Calculated properties

Within GGA-PBE, lithium orthoantimonate (space group I4/mmm) (+2.4% biaxial strain in the (001) plane) is found to have a theoretical smallest direct gap of 2.199 eV.